{"formula": "Pt(111)/wz-Al0.67Sc0.33N(0001)/Pt(111) heterostructure under short-circuit conditions", "case": "8 cation planes thick, ordered alloy with zigzag chains of the rarer cation, at +1% biaxial strain, fcc Pt strained to fit the film, abrupt single-domain model, at the interface that the polarization points toward", "xc": "r2SCAN+rVV10", "remark": "not checked against measurements", "N_contacts/A for Al(film)–Pt(electrode) [per nm²]": 14.2, "shortest contact distance between film Al and electrode Pt atoms [Å]": 2.52, "mean contact distance d(Al_film–Pt_electrode) [Å]": 2.78, "N_contacts/A for Sc(film)–Pt(electrode) [per nm²]": 14.2, "shortest contact distance between film Sc and electrode Pt atoms [Å]": 2.66, "mean contact distance d(Sc_film–Pt_electrode) [Å]": 3.16}